RbScO2 (I-42d)
functional: PBEsol
ΔE_f: -2.7 eV atom⁻¹

magnesium cadmium zinc telluride (MgCdZn2Te4) (Pm, No. 6)
functional: WC
remark: doubtful: it includes the strain energy of another functional's geometry
ΔE_f: -0.4 eV atom⁻¹

hafnium zirconium carbide (HfZr2C3) (I4/mmm, No. 139)
functional: PBEsol
ΔE_f: -1.0 eV atom⁻¹

Sb2SSe2 (R3m)
functional: LDA
remark: doubtful: it includes the strain energy of another functional's geometry
ΔE_f: -0.3 eV atom⁻¹

Y2Sc2Cu4O4Te3Se (I4mm, No. 107)
functional: r²SCAN
ΔE_f: -2.0 eV atom⁻¹

RbLiZnTeS (C2221, No. 20)
functional: PBEsol
remark: doubtful: it relaxed to a cell whose proportions differ from the given one's by over 8%
ΔE_f: -1.0 eV atom⁻¹

intermetallic Sr7Ca3 (C2/m, No. 12)
functional: HSE06
ΔE_f: 0.0 eV atom⁻¹

Li2AgAsSe2S2 (Fmm2, No. 42)
functional: PBEsol
ΔE_f: -0.5 eV atom⁻¹